r2SCAN with half a core hole predicts that an O atom (neighbours Zn at 1.90 Å (which has 4 O), Zn at 1.95 Å (4 O), Zn at 2.03 Å (4 O), Zn at 2.07 Å (4 O)) in amorphous 1:1:4 indium-gallium-zinc oxide (undefected host, quenched structure no. 2, broadening width 1 eV, energies corrected to reproduce the experimental peak in ZnO) (remark: such values missed their lab check; a learned potential made the glass) has a rising-edge energy at 0.25 Mb in the O K-edge absorption spectrum of 531.96 eV, an O K-edge XAS centroid (528–548 eV) of 539.25 eV, an O K-edge XAS peak position (1st of 4 peaks) of 534.8 eV, an O K-edge XAS peak position (peak 2 of 4) of 537.3 eV, an energy position of peak 3 of 4 in the O K-edge absorption spectrum of 540.4 eV and a photon energy of the 4th of 4 absorption maxima at the oxygen K edge of 545.1 eV.

rev-vdW-DF2//r2SCAN+rVV10 gives octafluorocyclobutane adsorbed on fluorinated monoclinic HfO2(001), with 7.6 bridging F per nm² (associative (non-dissociative) adsorption at 0.95 nm⁻²) (remark: not checked against measurements; one of several forms of this termination; the surface is metastable, as it has a lower form) an E_ad (negative values indicate attraction to the surface) of -0.40 eV.

rev-vdW-DF2 gives AlMe2(OiPr) adsorbed on Mo(110), with half a layer of O in threefold hollows (2×1) (coverage 0.89 per nm², reacted: split into AlC4H10O (on Mo and O) and CH3 (on Mo), 1 Al-C bond opened) (remark: not checked against measurements; counts from the monomer, though the vapour can be largely dimers; other products may be lower) an energy of reactive adsorption from the gas phase, negative for exothermic adsorption of -2.82 eV.

LDA predicts that vacancy-compensated Yb-doped Pca2₁ HfO2, Yb on 6.25% of cation sites and vacancies on 1.56% of O sites (0 GPa, one Hf30Yb2O63 quasirandom supercell, lowest of the unconstrained ferroelectric switching paths found, 32 formula units) (remark: not checked against measurements) has an energy barrier to polarisation reversal, ΔE_b of 51.2 meV per formula unit.

LAK on r2SCAN geometries predicts that a Ga atom (neighbours O at 1.81, 1.84 and 1.90 Å; nearest metal Ga at 2.73 Å; 1.64 Å from the defect) with the most spin in its sphere at an O vacancy (charge +1; the missing O was bonded to 2 Ga and 1 Zn; nearest metals Ga at 1.6 Å, Ga at 1.8 Å, Zn at 2.5 Å, Ga at 3.4 Å and Zn at 3.5 Å) in amorphous 1:3:6 indium-gallium-zinc oxide (remark: not checked against measurements; a learned potential made the glass; the isotropic part lacks core polarization; this form is never the stable one in HSE06) has an isotropic ⁶⁹Ga hyperfine interaction A_iso of 950 MHz, a ⁶⁹Ga principal HFCC (smallest in magnitude) of 882 MHz, an intermediate-magnitude principal value of the ⁶⁹Ga hyperfine tensor of 886 MHz and a largest-magnitude ⁶⁹Ga A-tensor principal component of 1083 MHz.

PBE0-D3(BJ) predicts that gaseous BCl2(NHMe) has a distance from the central B to the ligand Cl atom of 1.762 angstrom, a distance from the central B to the ligand N atom of 1.383 angstrom, a q_IAO of the central B of 0.24 e and a Bader partial charge on the B centre of 2.13 e.

HSE06 gives wurtzite-type AlN with boron substituted on 16.7% and yttrium on 16.7% of the cation sites (stress-free, Al32B8Y8N48 SQS supercell, one configuration, monodomain) (remark: not checked against measurements) a stress-form piezoelectric constant (e33) of 1.86 C m⁻², a stress-form piezoelectric constant (e31) of -0.49 C m⁻², a stress-form piezoelectric constant (e15) of -0.37 C m⁻² and an e31,eff of a substrate-clamped thin film of -1.22 C m⁻².

r²SCAN predicts that an O atom (bonded to 1 In, 1 Ga and 1 Zn; 3.38 Å from the defect) at interstitial H (charge +1; as a hydroxyl; nearest metals Zn at 2.5 Å, Zn at 2.6 Å, In at 2.7 Å, Zn at 2.9 Å and Zn at 3.0 Å) in melt-quenched amorphous InGaZnO4 (quench rate 3 K/ps) (remark: not checked against measurements; a learned potential made the glass; without the cell's charged background, about 0.2 eV higher per unit of positive charge; with the core hole its sign may differ) has an initial-state ΔBE(O 1s) vs. the O mean in the defect-free film of 0.05 eV and an O 1s binding energy shift in the initial-state approximation, relative to the same atom without the defect of 0.04 eV.